Compound & Symmetry & Case & Functional & Remark & γ_surf [J m⁻²] \\
\hline
KTl₂Br₃(010) & Immm, no. 71 & 16.4 Å thick & PET-OMat-S (machine-learned potential) & - & 0.07 \\
AgTeI & C2/m & (010) surface, 4.2 Å film & DFT (LDA) & doubtful: it includes the strain energy of another functional's geometry & 0.43 \\
In3Ga2P5 & Imm2 & (010) surface, 10.1 Å film & PET-MAD-S 1.6 (machine-learned potential) & - & 0.77 \\
PuCoC₂(010) & Amm2, no. 38 & 11.2 Å thick & PET-OMat-S (machine-learned potential) & - & 2.19 \\
Nb2VW & Fm-3m & (110) surface, 4.5 Å film & PET-OMat-S (machine-learned potential) & - & 2.28 \\
SrO & P63/mmc & (10-11) surface, 14.9 Å film & DFT-r2SCAN & - & 1.05 \\
PdAuCu₃(001) & C2/c, no. 15 & 4.3 Å thick & DFT-r2SCAN & - & 1.37 \\
CoCu₂Al(112̄0) & R3m, no. 160 & 7.8 Å thick & EAM (force field) & - & 1.63 \\
EuHBr(100) & P4/nmm, no. 129 & 4.1 Å thick & PBEsol+SOC & - & 0.41 \\
PtAg₅(101̄0) & P6̄2m, no. 189 & 17.0 Å thick & PET-OMAD-S (machine-learned potential) & - & 1.20 \\
Sr2ZnNBi & P21/m & (010) surface, 8.4 Å film & vdW-DF-cx & doubtful: it includes the strain energy of another functional's geometry & 0.96 \\
SrCa₄Ag₂(100) & P2₁/m, no. 11 & 7.7 Å thick & PET-OMat-S (machine-learned potential) & - & 0.48 \\
Y₂Sc₃GaN₆(100) & C2/m, no. 12 & 6.9 Å thick & vdW-DF2 & doubtful: it includes the strain energy of another functional's geometry & 0.84 \\
Hf₂Nb₃C₂N₃(100) & C2/m, no. 12 & 9.2 Å thick & PET-OMAD-S (machine-learned potential) & - & 3.79 \\
SrPd₂Ga(101̄0) & P6₃/mmc, no. 194 & 7.5 Å thick & SevenNet-l3i5 (machine-learned potential) & - & 1.06 \\
TaNb2VC2 & P3m1 & (11-20) surface, 4.6 Å film & DFT-PBEsol & - & 3.36 \\